DFT results

Q: What does r2SCAN+rVV10 give for SiMe3(NMe2) adsorbed on Pt(111), with a quarter layer of O in fcc hollows (2×2) (coverage 0.94 per nm², intact)?
A: The energy cost of deforming the surface to its adsorbed geometry is 0.03 eV, the molecular deformation energy on adsorption is 0.38 eV, the interaction energy between the distorted adsorbate and distorted surface is -1.65 eV and the nonlocal vdW term of the adsorption energy is -0.64 eV.

Task: estimate the RPBE on r2SCAN geometries result for Cr migration by the interstitial mechanism in Ti3SiC2 [P63/mmc] (remark: not checked against measurements).
Answer: migration barrier within the (001) plane 0.85 eV, upper limit on the migration energy for diffusion in all three dimensions 5.66 eV and transition-state solution energy of Cr, highest saddle, vs. elemental bulk Cr 2.73 eV

Q: What does r2SCAN+rVV10 give for a Si dangling bond (backed by three Si) near the interface of HfO2 on Si(001) (0.7 Å into the Si from interface 2, the lower (001) face of Si against HfO2, total charge 0, reaction: Si-H + NH3 → Si-NH2 + H2) (remark: one path at one site in one model; an end point may not be fully relaxed; more than one step, with one saddle converged; the products have a lower arrangement; not checked against measurements)?
A: The reverse activation energy is 1.13 eV.

Task: estimate the r2SCAN+rVV10 result for the reaction S-H* + InMe3 → S-InMe2* + CH4 (first ligand exchange) on zinc-blende ZnS(110) bearing a full H$_{2}$S layer (one per top Zn) that is one-third dissociated to SH and H (1.22 nm² cell).
Answer: formed In-S bond length in the final state (FS) 2.62 Å

Task: estimate the BEEF-vdW on rescaled rev-vdW-DF2 geometries result for H substituting for one Ru atom at a depth of 2.1 Å in Ru(0001) (H sits at the side of the vacancy, whose formation is included) (remark: the same calculation in rev-vdW-DF2 missed its lab check on pure metals).
Answer: ΔE$_{sub}$ for H replacing Ru, gas-phase ½ H$_{2}$ and solid Ru references 2.39 eV and segregation energy ΔE$_{seg}$ referenced to a like site 4.2 Å beneath the surface (negative values favour this site) -0.29 eV

Q: What does TASK give for an added F atom at a regular Ge-Ge bond near the GeO$_{2}$/Ge(001) interface (1.1 Å into the Ge from interface 1) (remark: one site in one model; a metastable level in HSE06; the same calculation in HSE06 missed its lab check)?
A: The energy of the +1/0 charge transition level above the valence-band maximum of germanium is 0.29 eV.

Task: estimate the RPBE on r2SCAN geometries result for a Fe interstitial in Ni$_{2}$Si [#62] (remark: not checked against measurements; it pushes an atom of Ni off its site).
Answer: dissolution energy of Fe, referenced to bulk Fe 3.15 eV

Q: What does DFT (r2SCAN) give for monolayer TiOCl$_{2}$ (NbOI$_{2}$ type) (in a form with no polar shift, on the polar form's lattice) (remark: not checked against measurements)?
A: The relative energy vs. the polar state is 267.60 meV per 8-atom cell.

Q: What does optB86b-vdW on r2SCAN geometries give for Be incorporated on the Si sublattice in TiSi [#62] (remark: not checked against measurements)?
A: The Be impurity formation energy, referenced to bulk Be and bulk Si is 0.79 eV.

Q: What does DFT (r2SCAN) give for an Na atom dissolved interstitially in amorphous Ti$_{47}$N$_{33}$O$_{20}$ (relaxed from the largest voids, mean over sites) (remark: this method missed its lab check; a learned potential made the glass; other atoms move most in some hops; single hops understate the barrier to diffusion)?
A: The lowest single-hop migration barrier is 1.15 eV and the saddle-point energy of the lowest-barrier hop relative to bulk Na is 1.61 eV.

Task: estimate the LAK on r2SCAN geometries result for an O atom (bonded to 1 In and 2 Ga at 1.80 to 2.23 Å) in amorphous oxide of In and Ga in the atomic ratio 1:5 (defect-free, quenched sample 4) (remark: such values missed their lab check; a learned potential made the glass).
Answer: ¹⁷O quadrupolar coupling constant C_Q 4.72 MHz

Task: estimate the rev-vdW-DF2 result for an adlayer of Me-amd on Al/Ru-terminated RuAl(110) (1.01 nm² cell, Me-amd: N,N'-dimethylacetamidinate) (remark: not checked against measurements; the surface itself rearranges; at best metastable in rev-vdW-DF2; a forced packing, past saturation).
Answer: adsorbate formation energy, averaged over all adsorbates at 4.9/nm², with respect to CH$_{4}$(g), NH$_{3}$(g) and H$_{2}$(g) 4.65 eV

Task: estimate the HISS result for vanadium incorporated on the Ge sublattice in rutile GeO$_{2}$ (net spin 1 μB at charge 0 and 2 μB at charge -1) (remark: such values missed their lab check).
Answer: emission linewidth at 0 K for electron capture by the 0 charge state 0.68 eV and luminescence band width at 0 K for capture of a hole by the defect with charge -1 0.67 eV

Q: What does r2SCAN+rVV10 give for the etch step (*O)3SiF + HF(g) → (*O)2SiF2 + *OH (HF breaking the Si-O back bond) on α-cristobalite SiO$_{2}$(101) with 4.9 NH$_{2}$ per nm² (1.63 nm² cell) (remark: the surface is metastable, as it has a lower form; charges from the smooth valence density)?
A: The Bader charge of the reacting O atom at the transition state is -1.57 e, the Bader charge of the reacting Si atom at the transition state is 3.27 e, the Bader charge of the reacting F atom at the transition state is -0.80 e and the Bader charge of the reacting H atom at the transition state is 0.69 e.

Task: estimate the r2SCAN+rVV10 result for t-phase ZrO$_{2}$ (P42/nmc) with 6.25% Tm (cation-site basis) and 1.56% compensating O vacancies (O-site basis) (stress-free, one quasi-random Zr30Tm2O63 cell).
Answer: density ρ 6.299 g/cm³ and ω$_{eff}$ of the polar phonons 227 1/cm

Q: What does r2SCAN on r2SCAN+rVV10 geometries give for a C atom (in C4H12NSi; bonded to 2 H, N and C; one of 2 alike) of the adsorbed product of the step N-H* + SiH2(NEt2)2 → N-SiH2(NEt2)* + HNEt2 on TiN(111) with a complete NH monolayer at the would-be N positions (coverage 1.08 per nm²) (remark: an idealized termination; the product may have lower forms)?
A: The atoms-in-molecules (AIM) charge on C in the ground state is 0.39 e.